orthorhombic CSe2 (Pbcn, orthorhombic) by rVV10 (remark: doubtful) -> conduction-band effective mass 0.97 m_e
cubic SnCo7 (Fm-3m, cubic) by TM -> magnetic moment 1.32 μ_B/atom
B1 TbTe, ε_biax = +2% in the (110) plane by LDA (VWN) -> magnetic moment 2.78 μ_B/atom
tetragonal Sn3TlY12 (P4/mmm, tetragonal) by SevenNet-0 (machine-learned potential) -> compression modulus 48 GPa
tetragonal NbGaBa2O6 (P4/mmm, tetragonal), -2.4% [100] uniaxial strain by r2SCAN+D3(BJ)-ATM -> conduction-band effective mass 0.44 m_e
rhombohedral Zn2ScSbO6 (R3, rhombohedral) by r2SCAN -> volume 11.1 Å³/atom
tetragonal BiCu3 (I4/mmm, tetragonal) by LDA -> volume 14.8 Å³/atom
LiAlSe2 (Pmm2) by PBEsol -> volume 22.6 Å³/atom
monoclinic PtPdB (Cm, monoclinic) by PBEsol -> calculated bandgap 0.00 eV
tetragonal AlCo4Ti5 (P4/mmm, tetragonal) by PET-OMat-S (machine-learned potential) -> volume 13.9 Å³/atom
monoclinic GaCoSc2Ge (C2/m, monoclinic), -1.5% [100] uniaxial strain by HSE06 -> calculated bandgap 0.00 eV
tetragonal FeSr2AsO6 (I4/m, tetragonal), spin polarisation off by r2SCAN -> optical reflectance for 589 nm light 15.73 %, index of refraction at 589 nm 2.106, k (589 nm) 0.591, index of refraction at 193 nm 1.683, k (193 nm) 0.660